compound	space group	system	functional	result
Co1 Cu1 Ge1 Ir1	No. 216	-	r2SCAN	interband contribution to ε_2 at 0.5 eV 38; interband contribution to ε_2 at 0.75 eV 61; interband contribution to ε_2 at 1 eV 60; interband contribution to ε_2 at 1.25 eV 33; interband contribution to ε_2 at 1.5 eV 22; interband contribution to ε_2 at 2 eV 15
Cr3 Mn3 O8	No. 12	-	r2SCAN+U	elastic stiffness constant C44 55.2 GPa; elastic stiffness constant C55 61.1 GPa; elastic stiffness constant C66 55.7 GPa; elastic stiffness constant C15 -18.5 GPa; elastic stiffness constant C25 16.6 GPa; elastic stiffness constant C35 0.2 GPa
Al2 Ba1 Sb2	No. 166	-	r2SCAN+rVV10	reflectivity (450 nm) 46 %; reflectivity (550 nm) 42 %; reflectivity (633 nm) 40 %; reflectivity (650 nm) 40 %
Bi2 Cu1 O6 Ti1	No. 14	-	r2SCAN+U	average spin moment per Cu atom including induced moments 1 μB
C₁₅H₁₄O₅S	No. 2	-	r2SCAN+rVV10	atomic volume 9.6 Å3/atom
Ag6 O8 S1 Si1	No. 141	-	r2SCAN + spin-orbit coupling	SOC-induced valence-band spin splitting 0.00 meV; VB spin-splitting coefficient α 0.00 eV Å; conduction-band spin splitting 0.00 meV; spin-splitting coefficient α for conduction electrons 0.00 eV Å
HfRhIrAl	I-4m2	-	r2SCAN	unscreened free-electron (Drude) plasma energy 4.97 eV; minimum Drude plasma frequency over polarization directions 1.28 eV; lowest plasmon energy 18.43 eV; opaque-surface solar absorptance α_sol 44 %; daylight transmission at 10 nm thickness 24 %; hyperbolic window width 1.34 eV
NiPd3As8	R-3	-	r2SCAN	ΔH_f -0.32 eV atom⁻¹
Al4 Pd2 Zn1	No. 123	-	r2SCAN	unscreened free-electron (Drude) plasma energy 6.84 eV; minimum Drude plasma frequency over polarization directions 6.66 eV; lowest plasmon energy 16.59 eV; opaque-surface solar absorptance α_sol 34 %; daylight transmission at 10 nm thickness 23 %; hyperbolic window width 0.00 eV
Ag1 La1 Te2	No. 113	-	r2SCAN+rVV10	principal EFG component V_zz at the Ag site 4.68 ×10²¹ V/m²; EFG asymmetry parameter η at the Ag site 0.00; principal EFG component V_zz at the La site -3.94 ×10²¹ V/m²; EFG asymmetry parameter η at the La site 0.93; magnitude of C_Q(La) 19.6 MHz; highest nuclear quadrupole resonance frequency of lanthanum 3.81 MHz
Cr2 O8 Rb3 Tl1	No. 164	-	r2SCAN	atomic volume 19.0 Å3/atom
Al1 Mo3 V4	No. 123	-	r2SCAN	3d orbital population per V atom (occupied states) 3.9; barycentre of the filled part of the V 3d band referenced to the Fermi energy -1.71 eV; 4d orbital population per Mo atom (occupied states) 5.4; barycentre of the filled part of the Mo 4d band referenced to the Fermi energy -2.26 eV; 3p orbital population per Al atom (occupied states) 2.5; barycentre of the filled part of the Al 3p band referenced to the Fermi energy -2.90 eV
Ag1 K2 O12 P4	No. 9	-	r2SCAN	ΔH_f -2.16 eV atom⁻¹
Ca1 Ir1 Zr1	No. 129	-	r2SCAN	CIELAB lightness L* 70; CIELAB red-green coordinate a* 3; CIE b* 9; CIELAB chroma C* 10
Al2 Au4 La3	No. 12	-	r2SCAN	average QTAIM charge of La 1.56 e; average QTAIM charge of Au -1.79 e; average QTAIM charge of Al 1.25 e
Am1 Ge1 Ni2 P1	No. 107	-	r2SCAN	d_NN(Ni–P) 2.27 Å; d_NN(Ni–Ge) 2.36 Å; d_NN(Am–Ni) 3.07 Å
CaGeSi	P2/m	-	r2SCAN	atomic volume 23.1 Å3/atom
C₁₉H₂₀O₄	No. 1	-	r2SCAN	non-SOC r2SCAN band gap 4.09 eV
As2 Co1 Mg2 Rh1	No. 72	-	r2SCAN	d_NN(Co–As) 2.40 Å; d_NN(Rh–As) 2.57 Å; d_NN(Mg–As) 2.69 Å
C₁₂H₁₅ClN₄O₇	No. 2	-	r2SCAN+rVV10	theoretical energy band gap 1.57 eV
FeP5O15	P21/m	-	r2SCAN+U+rVV10	average QTAIM atomic volume of Fe 7.3 Å3; average QTAIM atomic volume of P 2.8 Å3; average QTAIM atomic volume of O 16.8 Å3
As4 Ca2 Ni3 Pd1	No. 115	-	r2SCAN	reflectance dip wavelength 440 nm; reflectance at the dip 29 %
Cr2 Mn1 S6 Tl3	No. 12	-	r2SCAN	magnetization M 0.83 μB/atom
In1 Ir1 Rh1 Zr1	No. 216	193Ir Mössbauer resonance	r2SCAN	δ(Ir) relative to metallic Ir 0.21 mm/s; Ir quadrupole splitting 0.00 mm/s
monoclinic telluric acid (H₆TeO₆)	-	-	r2SCAN+rVV10	atomic volume 9.2 Å3/atom
C3 Cl1 O3 Tc1	No. 217	-	r2SCAN+rVV10	3p orbital population per Cl atom (occupied states) 5.4; occupied Cl 3p band center relative to the valence band maximum -3.22 eV
Ba2 Ca1 O6 Ru1	No. 225	-	r2SCAN	DOS(E_F) 0.60 per eV per atom
Al1 Cu1 O8 P2 Rb1	No. 14	-	r2SCAN shifted to the HSE06 gap	n_∞ 1.61; high-frequency relative permittivity 2.60; RI at 589 nm 1.63; birefringence in the long-wavelength limit 0.033; Δn(589 nm) 0.038; constringence 50
Br2 Fr1 Rb1	No. 166	-	r2SCAN+rVV10	4p orbital population per Rb atom (occupied states) 6.0; occupied Rb 4p band center relative to the valence band maximum -8.70 eV; 4p orbital population per Br atom (occupied states) 5.8; occupied Br 4p band center relative to the valence band maximum -0.32 eV
Pt6Cu5In	P2/m	-	r2SCAN	DOS(E_F) 0.41 per eV per atom
F6 In2 Sc1	No. 2	-	r2SCAN	elastic stiffness constant C44 38.7 GPa; elastic stiffness constant C55 31.6 GPa; elastic stiffness constant C66 37.8 GPa; elastic stiffness constant C14 15.0 GPa; elastic stiffness constant C15 5.8 GPa; elastic stiffness constant C16 1.5 GPa
Cs1 H4 O5 Sb1	No. 2	-	r2SCAN	elastic stiffness constant C44 9.6 GPa; elastic stiffness constant C55 11.8 GPa; elastic stiffness constant C66 7.0 GPa; elastic stiffness constant C14 -0.5 GPa; elastic stiffness constant C15 0.3 GPa; elastic stiffness constant C16 1.8 GPa